compound & symmetry & system & method & film thickness measured between the outermost atomic centers [angstrom] & shortest interatomic distance [angstrom] \\
\hline
CsRbH₂ (cesium rubidium hydride) & #166 & (112̄0) slab, 6.4 Å thin film & GGA-PBEsol & 4.358 & 2.900 \\
NiHI(112̄0) slab & #194 & 6.6 Å thin film & GGA-PBE & 4.803 & 1.667 \\